Computed values

## Mn3Fe2Co2 (space group R3m), (11-20) surface, 6.0 Å film
PBEsol results
remark: doubtful
surface energy: 3.11 J/m²

## TeBr4 (tellurium(IV) bromide) (space group #15), neutral V_Br center (1-fold site), 30-atom host supercell
DD-r2SCANH results
calculated gap between filled and empty levels: 2.237 eV
net spin moment of the cell: 1 μB

## AgPdLa2Ge2 (space group #187)
r2SCAN+SOC results
density of states within about 0.4 eV of the Fermi level: 0.616 states/eV per atom

## SnFeAg2Se2S2 (space group #7)
r²SCAN results
remark: not the ground state
net magnetic moment: 0.50 μB per atom

## RhTa8 (space group #139), (100) face, slab thickness = 9.7 Å
r²SCAN results
mean distance to the nearest neighbour: 2.745 Å
distance between the film's outermost nuclei: 7.822 Å
shortest distance between two atoms: 2.696 Å

## Al7As5Sb2 (space group #44)
HSE06 results
remark: doubtful: it includes the strain energy of another functional's geometry
formation energy: -0.52 eV per atom

## LaAs2 (space group P21/c), (010) surface, 13.7 Å film
r²SCAN results
mean distance to the nearest neighbour: 2.656 Å
distance between the film's outermost nuclei: 12.04 Å
shortest distance between two atoms: 2.429 Å

## CrMo2VO6 (space group #146)
HSE06 results
remark: doubtful
calculated widest gap near the Fermi level: 0.283 eV
calculated gap between filled and empty levels: 0.283 eV
largest spin moment on one atom: 2.445 μB